DFT results

crystal	symmetry	method	volume [Å³/atom]
VOF	Pna2_1	r²SCANh	10.7
Lu4In2O	I4/mmm	r2SCAN meta-GGA	23.2
LaCoAlCmO6	P2_1	r²SCAN+U	10.8
La2Ni3Si5	Ibam	r2SCAN meta-GGA	16.3